Calculated properties

When CuAsO4 (space group C2/c) is calculated with LAK (remark: doubtful: it includes the strain energy of another functional's geometry), the ΔHf is -1.06 eV atom⁻¹.

We ran r2SCAN+SOC on P substituting for Ge (next to 2 Ge and 2 Si) in Sn2SiGe3 (space group Pmm2) (1 in 12) (remark: doubtful: it includes the strain energy of another functional's geometry) and found that its energy of substitution is 0.52 eV.

When a neutral vacant Te site (Va_Te) (next to 3 La, 1 Sc and 2 Y) in La3Y2ScTe6 (space group C2/m, No. 12) (36 atoms/cell) is calculated with HSE06, the DOS near EF (about ±0.4 eV) is 0.564 states/eV per atom.

We ran r2SCAN on the (100) face of CaPt3P (space group I4mm, No. 107) (8.0 Å thick layer) and found that its WF is 3.93 eV.

When a Hg-for-B substitution (Hg_B) in BaB2VO6 (space group R-3, No. 148) (substitution level 1/8) is calculated with PBEsol, the DOS near EF (about ±0.4 eV) is 0.241 states/eV per atom, the spin polarisation near the Fermi level is 93.42 %, the net spin magnetic moment per cell is 3 Bohr magnetons and the highest spin moment of any atom is 0.913 Bohr magnetons.

When Zr2VPdN (space group P4/mmm) is calculated with r2SCAN (remark: doubtful: the cells may be in different spin or electronic states, so their differences needn't come from the stated change), the cell parameter a is 4.508 angstrom and the lattice parameter c is 3.819 angstrom.

We ran r2SCAN+SOC on a Zr-for-Ca substitution (Zr_Ca) in CaRh2Ge2 (space group I4/mmm, No. 139) (substitution level 1/5) (remark: doubtful: it includes the strain energy of another functional's geometry) and found that its energy of substitution is 1.04 eV.

We ran sX-LDA on the (11-20) face of AlBN2 (space group R3m, No. 160) (5.7 Å thick layer) and found that its theoretical band gap is 3.47 eV.

We ran r2SCAN on a Mg-for-Sc substitution (Mg_Sc) (site 2 of 3) in LaSc3Zn4 (space group P4/mmm, No. 123) (substitution level 1/12) and found that its cell parameter a is 4.875 angstrom, its lattice parameter c is 6.918 angstrom, its ⟨dNN⟩ (dopant site, 14-fold coordination) is 3.259 angstrom and its ΔV_atom/V_atom is 0.051 %.

We ran r2SCAN on Ni2Si3 (space group P6_3/mmc, No. 194) and found that its DOS near EF (about ±0.4 eV) is 0.272 states/eV per atom.

When a S-for-O substitution (S_O) (site 1 of 3) in SiO2 (space group Ama2, No. 40) (substitution level 1/32) is calculated with LDA, the theoretical largest energy gap near the Fermi level is 4.584 eV and the theoretical HOMO-LUMO gap is 4.584 eV. When undoped SiO2 (amorphous, fused silica) is measured, the band gap is 9.0 eV (298 K).

When the (100) surface of Ba4SbTe2Cl (space group I4/mmm) (10.3 Å film) is calculated with HSE06, the avg. NN distance rNN is 3.372 angstrom, the geometric slab thickness excluding atomic radii is 7.108 angstrom and the shortest interatomic distance d_min is 3.250 angstrom.

We ran PBEsol+DMFT on a neutral Cr vacancy in CrNi6Sb (space group P4/mmm) (32-atom cell) and found that its largest lasting magnetic moment of any d shell in the paramagnetic regime is 2.714 Bohr magnetons and its largest instantaneous d-shell moment m_inst is 3.213 Bohr magnetons.

We ran EAM (force field) on Ti4Cu5Ag7 (space group P-43m, No. 215) (remark: doubtful: the cell and its end members may not have kept one structure) and found that its ΔH_mix relative to TiCu3 (Fm-3m) and TiAg3 (Fm-3m) is 48.77 meV per atom.

When Ta4Ru (space group I4/m, No. 87) is calculated with PET-MAD-S 1.6 (machine-learned potential), the bulk modulus B0 is 169 GPa.

When the (110) surface of Fe6PtPdNi2 (space group P4mm) (5.6 Å film) is calculated with HSE06, the WF is 4.50 eV.